Calculated properties

Formula; System; Method; Remark; Rate coefficient for ionization by electron impact (Maxwell–Boltzmann distribution, k_BT_e = 2 eV) [m³/s]; Rate coefficient for ionization by electron impact (Maxwell–Boltzmann distribution, k_BT_e = 3 eV) [m³/s]; Rate coefficient for ionization by electron impact (Maxwell–Boltzmann distribution, k_BT_e = 5 eV) [m³/s]; Rate coefficient for ionization by electron impact (Maxwell–Boltzmann distribution, k_BT_e = 10 eV) [m³/s]
gaseous Bi(OMe); name: methoxobismuth; binary-encounter-Bethe (BEB) theory on G0W0 levels//ωB97X-D3(BJ); not checked against measurements; 7.6e-16; 4.3e-15; 2.1e-14; 8.6e-14
gaseous SbCl3(NMe3); name: trichloro(trimethylamine)antimony; binary-encounter-Bethe (BEB) theory on Hartree-Fock orbitals with an ωB97M-V threshold; not checked against measurements; 4.9e-16; 4.2e-15; 2.9e-14; 1.6e-13